| Crystal | Space group | System | Functional | Result | experimental value |
|---|---|---|---|---|---|
| Ta3Cd2C2 | R-3m | - | DFT-r2SCAN | formation energy -0.43 eV/atom | - |
| CsLiMg3(BF4)8 | P-3 | - | DFT-r2SCAN | shear modulus 7 GPa; Young's modulus 14 GPa | - |
| Th2U2Hf5P10 | P-1 | (-111) surface | DFT-r2SCAN | surface energy 1.14 J/m2 | - |
| RbKLi2Mn4As4 | Cm | - | DFT-r2SCAN | net magnetic moment 0.00 μB/atom | - |
| GaAl2N3 | Cmc21 | - | DFT-r2SCAN | density 4.28 g/cm³; energy above competing phases 1 meV/atom; cohesive energy 5.37 eV/atom | - |
| KNbO3 | Amm2 | start: r²SCAN | G₀W₀@r²SCAN | least direct gap by G0W0 from r2SCAN 4.60 eV; excess of the least direct gap over the band gap by G0W0 from r2SCAN 0.91 eV | - |
| TiTaWC3 | Cmcm | - | DFT-r2SCAN | density 11.89 g/cm³; energy above competing phases 42 meV/atom; cohesive energy 7.86 eV/atom; states at Fermi level 0.11 per eV per atom | - |
| UN2 | P42/mnm | - | DFT-r2SCAN | density 10.41 g/cm³; cohesive energy 6.40 eV/atom | UN2 (cubic, Fm-3m): density = 11.73 g/cm³ (theoretical (full) density) |